First-principles data

Calculations on Be3CdZn2Te6 (space group P3m1) with HSE06 yield a calculated lowest direct band-gap energy E_dir of 2.277 eV. Calculations on SnZnKRb (space group P2_1/m) (+3.6% biaxial strain in the (001) plane, other dimensions held) with HSE06 (remark: doubtful: the k-points may have missed a band edge, or a crossing of bands) yield a calculated lowest direct band-gap energy E_dir of 0.990 eV. Calculations on TlCdRhCl6 (space group P312) (+0.5% biaxial strain in the (10-10) plane) with HISS+SOC yield a calculated lowest direct band-gap energy E_dir of 4.029 eV, a strain energy of 0.136 meV/atom and a mean in-plane stress σ_∥ (positive = tensile) of 0.153 GPa. With LDA, we obtain for Cd2Sn3O8 (space group C2/m) (at 6 GPa) a calculated lowest direct band-gap energy E_dir of 1.431 eV. Calculations on Au2RbPTe4 (space group I222) with HISS+SOC yield a calculated lowest direct band-gap energy E_dir of 1.442 eV and a hole eff. mass (directional harmonic avg.) of 0.599 m_0. Calculations on ZrTl2Cl4IBr (space group Cm) (+1.5% biaxial strain in the (001) plane) with GLLB-SC yield a calculated lowest direct band-gap energy E_dir of 4.466 eV. Calculations on Tl2Se5 (space group I4/m) with HSE06 yield a calculated lowest direct band-gap energy E_dir of 1.605 eV. Calculations on Rb2K2CsF5 (space group C2/m) (-3% uniaxial strain along [001], other dimensions held) with HSE06 yield a calculated lowest direct band-gap energy E_dir of 7.919 eV.